1. NbSi3C4 in Pm, P substituting for C (site 1 of 8), 1 in 16: DFT-HSE06 N(E) within ~0.4 eV of EF 0.130 states/eV per atom
2. Sr₂VNbO₆ in C2/m, La_Sr, 1 in every 6 substituted: DFT-PBEsol N(E) within ~0.4 eV of EF 0.352 states/eV per atom, spin polarization around the Fermi energy 43.60 %, net spin magnetic moment per cell 4.77 μ_B, largest atomic spin magnetic moment 1.160 μ_B
3. Ti₃Mn₃SiAs₂ in P-62m, Al_As, 1 in every 6 substituted: DFT-PBEsol (remark: doubtful: it relaxed to a cell whose proportions differ from the given one's by over 8%) N(E) within ~0.4 eV of EF 0.757 states/eV per atom, spin polarization around the Fermi energy 1.82 %, net spin magnetic moment per cell 0.137 μ_B, largest atomic spin magnetic moment 0.029 μ_B
4. LaRhGe₂ in Cmcm, v_Rh⁰, simulation box of 32 atoms: r²SCAN+rVV10 N(E) within ~0.4 eV of EF 0.499 states/eV per atom
5. Ba₂Al in I4/mmm, Zn_Al, 1 in every 9 substituted: DFT-r2SCAN N(E) within ~0.4 eV of EF 0.838 states/eV per atom
6. VTa₃NbC₅ in R3m, neutral antisite vanadium on the Nb sublattice, simulation box of 40 atoms: N12 N(E) within ~0.4 eV of EF 0.404 states/eV per atom
7. Zr₁₂C₆AsP₂Se₃ in P-62m: DFT-PBEsol N(E) within ~0.4 eV of EF 0.383 states/eV per atom, energy relative to the composition-weighted average of Zr₄C₂PSe and Zr₄C₂AsSe in their P-6m2 forms 2.741 meV per atom
8. HfPt₃Se₈ in P-3m1: SOGGA N(E) within ~0.4 eV of EF 0.214 states/eV per atom
9. Sc₃SiC in Pm-3m, Oᵢ⁰, simulation box of 40 atoms: r²SCAN+D3(BJ) (remark: doubtful: the cells may differ in a second way, such as a distortion that only some of them made, so their differences needn't come from the stated change) N(E) within ~0.4 eV of EF 0.471 states/eV per atom
10. Zr₃Se₂ in I4/mmm, C_Se, doped with 6.25% carbon: HISS N(E) within ~0.4 eV of EF 0.285 states/eV per atom
11. CoNi₆Cu in P4/mmm, Zn_Ni (next to 4 Co and 8 Ni), 1 in every 24 substituted: DFT-PBEsol N(E) within ~0.4 eV of EF 1.243 states/eV per atom, spin polarization around the Fermi energy -59.12 %, net spin magnetic moment per cell 19.27 μ_B, largest atomic spin magnetic moment 1.716 μ_B
12. Ca3Mg3In8 in C2/m, neutral Ca interstitial, 28-atom cell: HISS N(E) within ~0.4 eV of EF 0.307 states/eV per atom
13. A15 Nb₃Sn in Pm-3n, In_Sn, 1 in every 8 substituted: DFT-PBEsol N(E) within ~0.4 eV of EF 1.173 states/eV per atom
14. Zr₆ZnBi₂ in P-62m: optB88-vdW N(E) within ~0.4 eV of EF 0.768 states/eV per atom
15. Au₂Cu in I4/mmm: AM05 N(E) within ~0.4 eV of EF 0.278 states/eV per atom
16. PdAu₃ in Pmm2, v_Au⁰ (site 3 of 3), simulation box of 32 atoms: DFT-HSE06 N(E) within ~0.4 eV of EF 0.256 states/eV per atom
17. Sc₆Ga₂O in Fm-3m: AM05 N(E) within ~0.4 eV of EF 0.991 states/eV per atom
18. Ba2CoNaN in P4/mmm: AM05 N(E) within ~0.4 eV of EF 0.598 states/eV per atom
19. TaMoIr₃Co₃ in Amm2: DFT-PBEsol N(E) within ~0.4 eV of EF 0.755 states/eV per atom
20. Nb2W3Mo2 in R-3m, neutral Mo-on-Nb antisite, 28-atom cell: DFT-r2SCAN N(E) within ~0.4 eV of EF 0.431 states/eV per atom
21. RhPd3Te6 in R3, neutral H interstitial, 30-atom cell: DFT-r2SCAN N(E) within ~0.4 eV of EF 0.501 states/eV per atom
22. Hf2GaC in R3m, neutral Hf-on-Ga antisite, 28-atom cell: DFT-PBEsol N(E) within ~0.4 eV of EF 0.461 states/eV per atom
23. Hf₄AuGeN₂ in P-6m2: DFT-HSE06 N(E) within ~0.4 eV of EF 0.313 states/eV per atom
24. MoRu₄Al₃ in I4/mmm, v_Mo⁰, simulation box of 32 atoms: HISS (remark: doubtful) N(E) within ~0.4 eV of EF 0.390 states/eV per atom